{"formula": "(-111) face of bare monoclinic ZrO2", "case": "ordered monolayer of the phosphonic acid C7H9O3P (R-PO(OH)2 → RPO3H* + H*, R = benzyl, H* on a surface anion)", "xc": "r2SCAN+rVV10 on rev-vdW-DF2 geometries", "remark": "not checked against measurements; a small difference, which magnifies errors; at one density or more, a proton has passed between the heads, so the equation gives their average form; at one density or more, protons moved, so the layer isn't quite the equation's product", "differential reaction energy per molecule from 2.25 to 4.51 molecules/nm² (negative = favorable) [eV]": -1.9}
{"formula": "hydroxyl-terminated beta-Ga2O3 (010) surface carrying 5.8 OH/nm² at terminal sites and 5.8 OH/nm² at bridging sites", "case": "Al atom (in C2H6Al; bonded to 2 C, and to 3 O of the surface) of the adsorbed product of the step O-H* + AlMe3 → O-AlMe2* + CH4, coverage 0.73 per nm²", "xc": "PBEsol ΔSCF on r2SCAN+rVV10 geometries", "remark": "not checked against measurements; the product may have lower forms", "Al 2p3/2 binding energy shift relative to Al bonded to 3 C in gas-phase trimethylaluminum [eV]": -1.81}
{"formula": "Re", "sg": "P63/mmc", "case": "Cr on Re's site", "xc": "optB86b-vdW on r2SCAN geometries", "remark": "not checked against measurements", "solution energy of Cr relative to bulk Cr [eV]": 0.63}
{"formula": "iridium dioxide", "sg": "P42/mnm", "case": "rutile-type structure, in tension along [110], other stresses relaxed", "xc": "DFT-r2SCAN", "remark": "past the first instability in r2SCAN", "bond distance r_Ir–O (bond with the largest elongation, ε_tensile = 15%) [Å]": 2.266, "bond distance r_Ir–O (bond with the largest elongation, ε_tensile = 16.3%) [Å]": 2.306, "bond distance r_Ir–O (bond with the largest elongation, ε_tensile = 17.5%) [Å]": 2.345, "bond distance r_Ir–O (bond with the largest elongation, ε_tensile = 18.8%) [Å]": 2.393, "bond distance r_Ir–O (bond with the largest elongation, ε_tensile = 20%) [Å]": 2.447}